Computed values

formula & symmetry & system & method & minimum F–Al interatomic distance in charge state +2 [Å] & F displacement from the ideal lattice site, charge state +2 [Å] & minimum F–Al interatomic distance in charge state 0 [Å] & F displacement from the ideal lattice site, charge state 0 [Å] & minimum F–Al interatomic distance in charge state -2 [Å] & F displacement from the ideal lattice site, charge state -2 [Å] \\
\hline
Ga3AlP4 & P-43m & F on P's site, an ordered alloy & HSE06 & 1.76 & 0.52 & 1.79 & 1.16 & 1.68 & 1.22 \\